According to LAK on r²SCAN geometries, a Zn atom (bonded to 6 O; 3.46 Å from the defect) at an O vacancy (charge +2; the missing O was bonded to 2 In and 2 Ga; nearest metals Ga at 2.0 Å, Ga at 2.3 Å, In at 2.5 Å, In at 2.5 Å and Ga at 3.0 Å) in InGaZnO$_{4}$ (amorphous, quench rate = 3 K/ps) (remark: such values missed their lab check; a learned potential made the glass) has a C_Q (e²qQ/h) of ⁶⁷Zn of 10.4 MHz.